When Li$_{3}$Au intermetallic (Fm-3m) is calculated with linear response in PBEsol, the electron-phonon coupling λ is 0.68.
When ZrRh2P2 (P-3m1) is calculated with DFT (r2SCAN), the net magnetic moment is 0.00 μB per atom.
We ran r2SCAN, of the electrons alone, at long wavelengths on LiCa$_{2}$AuP$_{2}$ (lithium calcium gold phosphide) (Pnma) and found that its refractive index is 3.201 and its birefringence is 0.263.
We ran DFT (r2SCAN) on InCrF$_{4}$ (indium chromium fluoride) (P4/mmm) and found that its largest atomic moment is 2.36 μB, its magnetisation is 0.00 T and its lead of parallel spins over the best other order is -45 meV per magnetic atom.
We ran DFT (r2SCAN) on PbGeS3 (Cc) and found that its electronic permittivity by r2SCAN is 6.21.
We ran DFT (r2SCAN) on Li$_{7}$Cu$_{4}$Si$_{4}$ (lithium copper silicide) (P-43m) and found that its net magnetic moment is 0.00 μB per atom.
We ran DFT (r2SCAN) on rhombohedral Cd1 O6 Pb2 W1 (R3) and found that its volume is 14.2 Å³ per atom.
When AuSiP (R3m) is calculated with r2SCAN with spin-orbit coupling, the spin splitting at the valence edge in r2SCAN is 16 meV, the Rashba coefficient of the valence edge in r2SCAN is 0.24 eV Å, the share of the valence edge's spins on one axis in r2SCAN is 86 %, the overall share of the valence edge's spins on one axis in r2SCAN is 45 % and the spin splitting at the conduction edge in r2SCAN is 90 meV.